DFT results

r2SCAN+rVV10 run on CdF2·H2O (P2_1, #4) finished: atomic volume = 10 Å3/atom